| Crystal | Space group | Case | Theory | Energy released on CO2 uptake [eV per molecule] | First-step CO2 uptake by mass [%] |
|---|---|---|---|---|---|
| double perovskite Ba2MgOsO6 | - | - | r²SCAN | 1.27 | 15.0 |
| Ba2GdPaO6 | Fm-3m | - | r²SCAN | 2.48 | 11.6 |
| Ba2YbReO6 | Fm-3m | - | r²SCAN | 1.67 | 10.7 |
| 2H-barium manganite | P63/mmc, No. 194 | species: CO2, start: crystal | GGA-PBE | 1.08 | 11.0 |